With HSE12s, we obtain for CsAgBr<sub>2</sub> (No. 166) a calculated band gap of 3.74 eV.